When tetragonal platinum(II) sulfide is calculated with BLYP, the lattice constant a is 3.607 Å and the lattice parameter c is 6.209 Å. In the lab, it shows a = 3.47, c = 6.11 Å (cooperite, 298 K, X-ray diffraction).
We ran PBE0 on NaVSi2O6 (C2/c) and found that its G_iso is 70.5 GPa, its E (polycrystalline average) is 177 GPa, its isotropic Poisson's ratio is 0.257, its C11 is 223 GPa, its C12 is 89.2 GPa and its C13 is 55.1 GPa.